r2SCAN+rVV10 predicts that a top Ga atom (originally bonded to 5 F) carrying 1 Br (the surface has 1 F fewer) on fivefold site of GaF3(01-12) (surface area of 2.01 nm² per cell) (remark: a state may be metastable) has a q_Bader(Ga) of 2.14 e, a displacement of the Ga atom toward the vacuum of 0.15 Å, a bond length from the Ga atom to its nearest bonded surface atom of 1.87 Å and a N_b(Ga–surface), remaining of 5.